First-principles data

transition-state theory on RPBE with r²SCAN+rVV10's prefactor run on lone Sb ad-atom on Zn(0001) (remark: the same calculation in r2SCAN+rVV10 missed its lab check on barriers) finished: rate per path of hopping in the easiest direction (25 °C) = 3.3e+09 s⁻¹, rate per path of hopping in the easiest direction (100 °C) = 1.2e+10 s⁻¹, rate per path of hopping in the easiest direction (250 °C) = 5.3e+10 s⁻¹
transition-state theory on r²SCAN+rVV10 run on single adsorbed gold atom on (111)-oriented copper strained 3% in biaxial tension (remark: not checked against measurements; only a scale, as the barrier is under 3 kT) finished: rate per path of hopping in the easiest direction (25 °C) = 6.7e+10 s⁻¹, rate per path of hopping in the easiest direction (100 °C) = 1.2e+11 s⁻¹, rate per path of hopping in the easiest direction (250 °C) = 2.3e+11 s⁻¹, rate per path of hopping in the easiest direction (400 °C) = 3.4e+11 s⁻¹
transition-state theory on r²SCAN+rVV10 with PBEsol's prefactor run on lone Y ad-atom on Rh(110) (remark: this method missed its lab check on barriers; the slab's magnetism may be an artefact; only a scale, as the barrier is under 3 kT) finished: rate per path of hopping in the easiest direction (25 °C) = 9.6e+10 s⁻¹, rate per path of hopping in the easiest direction (100 °C) = 1.6e+11 s⁻¹, rate per path of hopping in the easiest direction (250 °C) = 2.8e+11 s⁻¹, rate per path of hopping in the easiest direction (400 °C) = 3.8e+11 s⁻¹
transition-state theory on r²SCAN+rVV10 run on single adsorbed tungsten atom on (111)-oriented iridium strained 1.5% in biaxial tension (remark: not checked against measurements) finished: rate per path of hopping in the easiest direction (25 °C) = 9.9 s⁻¹, rate per path of hopping in the easiest direction (100 °C) = 2000 s⁻¹, rate per path of hopping in the easiest direction (250 °C) = 850000 s⁻¹, rate per path of hopping in the easiest direction (400 °C) = 2.4e+07 s⁻¹